First-principles data

| formula | system | functional | remark | result |
|---|---|---|---|---|
| gaseous Cr(C6H6)⁺ | sextet, cation of: (benzene)chromium | ωB97X-D3(BJ) | - | Hirshfeld charge on Cr 0.55 e; Hirshfeld charge on the benzene ligand 0.45 e; Cr Hirshfeld spin population 4.76; Hirshfeld spin population on the benzene ligand 0.24 |
| gaseous Cr(CO)4(NCMe)⁻ | doublet, rearranged, anion of: (acetonitrile)tetracarbonylchromium | ωB97X-D3(BJ) | - | Hirshfeld charge on Cr 0.20 e; Cr Hirshfeld spin population 0.68 |
| gaseous CrO2(OH)(OiPr)⁺ | doublet, cation of: hydroxo(isopropoxo)dioxochromium | ωB97X-D3(BJ) | the ion is at best metastable | Hirshfeld charge on Cr 0.88 e; Hirshfeld charge per terminal O on the central Cr atom -0.20 e; total Hirshfeld charge on the hydroxido ligand -0.01 e; Hirshfeld charge q(OiPr) 0.53 e; Cr Hirshfeld spin population -0.08; Hirshfeld atomic spin population of each lone oxygen atom on the central chromium 0.05 |